r2SCAN predicts that a neutral missing Si atom in Ba3Si2B6O16 in P-1 (Si-rich) has a unrelaxed formation energy of 15.18 eV. r2SCAN gives a neutral missing Si atom in manganese silicon nitride (MnSiN2) in Pna21 (Si-rich) a unrelaxed formation energy of 10.87 eV. r²SCAN+rVV10 predicts that a neutral missing Si atom in stannite-type Cu2HgSiTe4 (Si-rich) has a unrelaxed formation energy of 1.97 eV. r2SCAN gives a neutral Ti vacancy in TiSnO4 in I41md (Ti-rich) a unrelaxed formation energy of 17.48 eV and a change of net moment of 2 μB. r2SCAN gives a neutral missing C atom in LiZn(CO3)(OH) in Pmn21 (C-rich) a unrelaxed formation energy of 10.09 eV and a change of net moment of 0.0 μB. r2SCAN gives a neutral missing Y atom in SrY2Si3O10 in P21/m (Y-rich) a unrelaxed formation energy of 16.80 eV. r2SCAN gives a neutral missing Pt atom in Sr3ZnPtO6 in R-3c (Pt-rich) a unrelaxed formation energy of 7.64 eV. r2SCAN gives a neutral missing Sn atom in Ti3SnO8 in Immm (Sn-rich) a unrelaxed formation energy of 12.72 eV and a change of net moment of 2 μB.